r²SCAN run on InGaZnO₄ (amorphous, low density, 5.53 g/cm³), O atom (bonded to 1 In, 1 Ga and 1 Zn at 1.89 to 2.04 Å), defect-free, quenched sample 7 (remark: such values missed their lab check; a learned potential made the glass) finished: ¹⁷O C_Q = 4.29 MHz, electric-field-gradient (EFG) asymmetry η = 0.38